Calculated properties

With HISS, we obtain for La on Si's site with added H near the interface of nitrided SiO2 on the polar faces of 4H-SiC (2.9 Å deep on the 4H-SiC side of interface 1, nitrided SiO2/Si-face 4H-SiC(0001)) (remark: one site in one model; not checked against measurements) a hydrogen binding energy (positive when bound, relative to the free atom) for a charge-conserving reaction at q = +1 of 2.38 eV, a hydrogen binding energy (positive when bound, relative to the free atom) for a charge-conserving reaction at q = 0 of 2.15 eV, a hydrogen binding energy (positive when bound, relative to the free atom) for a charge-conserving reaction at q = -1 of 0.79 eV, a binding energy relative to an isolated H atom with the Fermi level at midgap of 4H-SiC (positive = bound) of 1.62 eV and a binding energy relative to an isolated H atom with the Fermi level at the conduction band minimum of 4H-SiC (positive = bound) of 0.79 eV.